At the WC level, Si1 Te1 Y2 in I4<sub>1</sub>/amd (on the lattice of Y2SiSe) shows an average DOS within approximately ±0.2 eV of the Fermi level of 0.209 states/eV per atom.
According to HSE06 hybrid DFT, Ir2 V1 Zn1 in P4/mmm (at 8 GPa) has an average DOS within approximately ±0.2 eV of the Fermi level of 0.499 states/eV per atom and a mean Fermi speed of 6.127 10⁵ m/s.
According to DFT (PBEsol), Y4CuZn2Al in R-3m has an average DOS within approximately ±0.2 eV of the Fermi level of 0.888 states/eV per atom, a Voigt–Reuss–Hill shear modulus of 34.63 GPa, an E<sub>Hill</sub> of 89.02 GPa, a C<sub>11</sub> of 121.7 GPa, a C<sub>12</sub> of 48.92 GPa and a C<sub>13</sub> of 36.77 GPa.
According to LDA (VWN), Ag1 Al1 Zr2 in P4/mmm (on the lattice of MgZr2Al) has an average DOS within approximately ±0.2 eV of the Fermi level of 0.958 states/eV per atom and a mean Fermi speed of 3.671 10⁵ m/s.
At the r2SCAN+rVV10 level, Se1 Te1 Zr1 in C2/m (+0.8% uniaxial strain along [100]) shows an average DOS within approximately ±0.2 eV of the Fermi level of 0.084 states/eV per atom, a strain energy per atom of 0.190 meV per atom and a uniaxial tensile stress (negative in compression) of 0.241 GPa.
At the SCAN level, Ag1 Cu2 in Fd-3m (remark: doubtful: the average over energy may be far from the value at the Fermi level itself, and can even change the other way) shows an average DOS within approximately ±0.2 eV of the Fermi level of 0.305 states/eV per atom.
At the rVV10 level, 1T-titanium ditelluride shows an average DOS within approximately ±0.2 eV of the Fermi level of 0.521 states/eV per atom and a mean Fermi speed of 3.703 10⁵ m/s.
At the LDA (VWN) level, CaRhNi in Imma shows an average DOS within approximately ±0.2 eV of the Fermi level of 0.782 states/eV per atom.